Computed values

Q: What does HSE06 give for the F-for-O substitution in amorphous Ga-Zn oxide with 1 Ga to every 2 Zn (EF = E_CBM, μ referenced to ½F2 and ½O2) (remark: a learned potential made the glass; not checked against measurements; some of its traps are shallow in r2SCAN, and may ionise in a larger cell)?
A: The standard deviation of the formation energy over sites, charge state -1 is 0.45 eV.

Task: estimate the HSE06 result for oxygen vacancy in amorphous Ga–Sn–O (Ga:Sn = 1:1) (Fermi level at the conduction band edge, relative to ½O2) (remark: a learned potential made the glass; not checked against measurements; some of its traps are shallow in r2SCAN, and may ionise in a larger cell; at some sites another trap is over 1 eV lower).
Answer: standard deviation of the formation energy over sites, charge state 0 0.57 eV